| formula | case | theory | remark | energy relative to AbbA BaCbA stacking [meV per unit cell] | spacing of the atomic planes bounding the van der Waals gap [Å] | electrostatic potential step Δφ across the slab (vacuum above minus below) [mV] |
|---|---|---|---|---|---|---|
| antiparallel bilayer of Bi2Se3 on InSe with its upper layer shifted 5/6 of the cell's long diagonal from AbbA AcBaC stacking | sites lettered from the bottom, anions in capitals, strained to a common lattice, AbbA BaCbA is at 1/3 | r2SCAN+rVV10 | not checked against measurements | 57.21 | 3.455 | -22.1 |